WC (space group No. 187), V_C–N complex by RPBE on rescaled r²SCAN geometries (remark: not checked against measurements) → log10 of the vacancy-to-host-atom ratio at which half of the nitrogen is trapped at 100 °C -96.4, log10 of the vacancy-to-host-atom ratio at which half of the nitrogen is trapped at 400 °C -53.6, log10 of the vacancy-to-host-atom ratio at which half of the nitrogen is trapped at 800 °C -33.8